HSE06-D3(BJ)//r2SCAN+rVV10 run on α-cristobalite SiO2(101) with 4.9 single silanols per nm², reaction O-GaMe2* + iPrOH → O-GaMe(OiPr)* + CH4 (co-reactant's ligand exchange; following O-H* + GaMe3 → O-GaMe2* + CH4; the grafted Ga is bonded to one O and one OH of the surface), 1.63 nm² cell (remark: not checked against measurements) finished: adsorption energy prior to reaction (negative values indicate binding) = -1.02 eV, ΔE_rxn (separated reactants → separated products) = -0.96 eV, reaction energy ΔE at the best site sampled, with reactants and products at infinite separation = -1.23 eV, energy of reaction with all products still adsorbed, relative to the isolated reactants = -0.90 eV, energy of desorption of the volatile reaction product = -0.06 eV
ωB97M-V//r2SCAN+rVV10 with a CCSD(T) cluster correction run on Cl-terminated Ge(110), reaction SiH4(g) + Cl* → SiH3* + HCl(g) (exchange with a surface group; the two bonds swap partners) at a surface Ge atom, 1.36 nm² surface cell (remark: not checked against measurements; includes the strain of a crowded layer) finished: adsorption energy prior to reaction, negative for binding = -0.20 eV, ΔE_rxn from the separated reactants to the separated products = -0.04 eV